| Compound | Symmetry | Method | Volume [Å³ per atom] |
|---|---|---|---|
| MgGeAs<sub>2</sub> | P3m1 | SCAN | 25 |